compound; system; functional; remark; abs. face-to-face vacuum-level offset [eV]
a free-standing (111) film of 5 cation layers cut from monoclinic (P21/c) HfO2; with 3 H2O taken up on each face per 49 Å² cell; r2SCAN on r2SCAN+rVV10 geometries; "not checked against measurements; sensitive to the arrangement of H"; 0.00
a free-standing (001) film of 6 cation layers cut from monoclinic (P21/c) ZrO2; with 2 NH3 taken up on each face per 27 Å² cell; PBEsol on r2SCAN+rVV10 geometries; "not checked against measurements; sensitive to the arrangement of H"; 0.00
freestanding Hf0.5Zr0.5O2 membrane with (112) faces and 8 cation layers, derived from the tetragonal P42/nmc polymorph; Miller indices referred to a 3.6 × 3.6 × 5.2 Å cell, alternating Hf and Zr planes, 1 O replaced by NH per 37 Å² cell on each surface; HSE06 on r2SCAN+rVV10 geometries; "not checked against measurements; it may have no barrier to the lower form; sensitive to the arrangement of H; only metastable"; 0.74